Computed values

| crystal | space group | case | method | result |
|---|---|---|---|---|
| Nb5W4Al | P4/mmm | (101) facet, 12.7 Å film | HSE06 | mean density of states in a window of roughly ±0.2 eV centred on E_F 0.672 states/eV per atom |
| CaZnGa3 | I-4m2 | (100) facet, 8.3 Å film | LDA | mean density of states in a window of roughly ±0.2 eV centred on E_F 0.400 states/eV per atom |
| Ta7Cr6 | R-3m | (10-11) surface, 12.6 Å film | r2SCAN | mean density of states in a window of roughly ±0.2 eV centred on E_F 0.925 states/eV per atom |
| LaRhAsF | P4/nmm | (101) facet, 10.9 Å film | r²SCAN+SOC | mean density of states in a window of roughly ±0.2 eV centred on E_F 0.308 states/eV per atom |
| LuPb2 | I4/mmm | - | HSE06 | mean density of states in a window of roughly ±0.2 eV centred on E_F 0.708 states/eV per atom; average v_F 8.028 10⁵ m/s |
| ScZrAl | I4mm | (110) facet, 11.1 Å film | HISS | mean density of states in a window of roughly ±0.2 eV centred on E_F 0.655 states/eV per atom |
| Mo2CrRuN4 | P3m1 | (11-20) surface, 7.0 Å film | r²SCAN+rVV10 | mean density of states in a window of roughly ±0.2 eV centred on E_F 0.569 states/eV per atom |
| YCu4 | I4/mmm | (001) surface, 8.9 Å film | r²SCAN+D3(BJ)-ATM | mean density of states in a window of roughly ±0.2 eV centred on E_F 0.547 states/eV per atom |
| Ca3Ga2Ge2 | Immm | (100) facet, 10.1 Å film | HSEsol | mean density of states in a window of roughly ±0.2 eV centred on E_F 0.532 states/eV per atom |
| YMn2GeSi | - | (100)-oriented film, about 8 Å thick | PBEsol | mean density of states in a window of roughly ±0.2 eV centred on E_F 0.667 states/eV per atom; near-E_F spin polarization -16.47 %; maximum site-projected spin moment 2.724 μB |
| Zr3ZnIn2 | P4/mmm | (110) facet, 8.7 Å film | vdW-DF-cx | mean density of states in a window of roughly ±0.2 eV centred on E_F 1.026 states/eV per atom |
| NiAgSe3 | C2/m | (010) facet, 11.6 Å film | BEEF-vdW | mean density of states in a window of roughly ±0.2 eV centred on E_F 0.699 states/eV per atom |